r2SCAN gives Sr₆PdAu₅ (space group #65) an electrons per atom (filled shells, Pd 4d) of 9.7, a band centre from the Fermi level (filled shells, Pd 4d) of -2.52 eV, an electrons per atom (filled shells, Au 5d) of 9.9 and a band centre from the Fermi level (filled shells, Au 5d) of -4.67 eV.
r²SCAN+rVV10 predicts that Ba₆Bi₃O (space group #36) has an electrons per atom (filled shells, Ba 5p) of 5.9, a band centre from the Fermi level (filled shells, Ba 5p) of -14.56 eV, an electrons per atom (filled shells, Bi 6s) of 1.8, a band centre from the Fermi level (filled shells, Bi 6s) of -10.43 eV, an electrons per atom (filled shells, Bi 6p) of 4.8 and a band centre from the Fermi level (filled shells, Bi 6p) of -1.92 eV.
r²SCAN shifted to the HSE06 gap predicts that GaMo4Se8 (space group Imm2) has a refractive index at 589 nm (along a) of 4.09, a refractive index at 589 nm (along b) of 4.04 and a refractive index at 589 nm (along c) of 3.98.
r2SCAN predicts that YCo₂RhSi₂ (space group #74) has a nearest neighbours (Co–Si) of 2.26 Å, a nearest neighbours (Rh–Si) of 2.43 Å and a nearest neighbours (Y–Rh) of 2.99 Å.
r2SCAN predicts that Ca3Zn8Sn3 (space group Immm) has a formation energy of -0.30 eV per atom.
r2SCAN gives TlPm(SO₄)₂ (space group #12) a mean Bader basin volume (Tl) of 32.2 Å³, a mean Bader basin volume (Pm) of 16.6 Å³, a mean Bader basin volume (S) of 3.6 Å³ and a mean Bader basin volume (O) of 17.7 Å³.
r2SCAN predicts that Ti3InN (space group Cmmm) has a bulk modulus of 137 GPa.
r2SCAN predicts that ordered NaNbSe₀.₅S₁.₅ (space group #156) has an electron mass (in the ab plane) of 0.81 m_e and an electron mass (along c) of 0.46 m_e.
r2SCAN gives LaNi2Sb2 (space group C2/m) a resistivity times mean free path along worst axis of 20.0 ×10⁻¹⁶ Ω m².
r²SCAN + spin-orbit coupling predicts that CsAtCl₆ (space group #166) has a valence spin splitting of 0.00 meV, a valence spin splitting coefficient α of 0.00 eV Å, a conduction spin splitting of 0.00 meV and a conduction spin splitting coefficient α of 0.00 eV Å.
r2SCAN predicts that La₂CuTiS₅ (space group #36) has a band centre from the valence band top (filled shells, Ti 3d) of -2.44 eV, an electrons per atom (filled shells, S 3p) of 4.7 and a band centre from the valence band top (filled shells, S 3p) of -3.55 eV.
r2SCAN gives Bi4Ti3O12 (space group Aea2) an elastic constant (C11) of 108 GPa, an elastic constant (C12) of 59.3 GPa, an elastic constant (C13) of 59.1 GPa, an elastic constant (C22) of 197 GPa, an elastic constant (C23) of 17.8 GPa and an elastic constant (C33) of 123 GPa.
r2SCAN gives Zr₂Pd₄In₃ (space group #164) a mean Bader charge (Zr) of 1.63 e, a mean Bader charge (Pd) of -0.95 e and a mean Bader charge (In) of 0.18 e.
r2SCAN predicts that Y₄Pt₃ (space group #148) has a permittivity at 633 nm (ε1) of -5.6 and a permittivity at 633 nm (ε2) of 16.
r2SCAN gives Y₃RuIn₅ (space group #189) an elastic constant (C11) of 122 GPa, an elastic constant (C12) of 47.4 GPa, an elastic constant (C13) of 52.7 GPa, an elastic constant (C33) of 118 GPa and an elastic constant (C44) of 54.5 GPa.
r2SCAN predicts that BaRh₆Ge₄ (space group #187) has a reflectance (450 nm) of 49 %, a reflectance (550 nm) of 54 %, a reflectance (633 nm) of 58 % and a reflectance (650 nm) of 58 %.